First-principles data

Crystal, Symmetry, Case, Theory, Remark, Result
Ti5Co2, C2/c, under 10 GPa pressure, HSE06, doubtful: the cell's symmetry or starting geometry may have kept it from a lower structure, volume per atom 14.2 Å³/atom
ordered ScTe0.5S0.5, P4/mmm, -, PBEsol, -, volume per atom 21.1 Å³/atom
Au2Mo2O7, P-1, -, HSE06, doubtful, me* 1.51 m₀
FeCo3, P4/mmm, -, HISS, not the ground state, calculated electronic band gap 0.00 eV
Pt5NiPd4, P4/mmm, -, PBEsol, -, net magnetic moment μ 0.15 Bohr magnetons per atom
Zn4Hg3Se3Te4, R3m, -1% biaxial strain in the (0001) plane, r2SCAN, -, lattice parameter a 4.275 Å; c lattice constant 75.66 Å; density ρ 6.702 g/cm3; mean nearest-neighbour distance 2.608 Å; smallest first-neighbour distance of selenium 2.458 Å; longest Se bond length in the first coordination shell 2.642 Å
InAlPBi, P3m1, -, r2SCAN, -, incompressibility 51 GPa
BAl4As4Sb, I-4m2, -, r2SCAN, -, elastic constant C13 54.68 GPa; elastic constant C33 134.2 GPa; elastic constant C44 55.03 GPa; Poisson's ratio (Voigt–Reuss–Hill average) 0.251; Vickers hardness HV from an empirical formula 6.939 GPa; longitudinal wave speed cL in a polycrystal 5.847 km s⁻¹
HfSe3, P21/m, "-3% (001) biaxial strain, out-of-plane dimension fixed", TASK, -, median photon energy hν for optical transitions 4.686 eV
Sc2Hf5ZrN8, I4/mmm, under 2 GPa pressure, PBEsol, -, volume per atom 11.2 Å³/atom
Cu3Al, P63/mmc, -, PBEsol, -, DOS near EF (about ±0.2 eV) 0.316 states/eV per atom
HfCr4In3, P4/mmm, -, HSE06, doubtful: it relaxed to a cell whose proportions differ from the given one's by over 8%, volume per atom 19.4 Å³/atom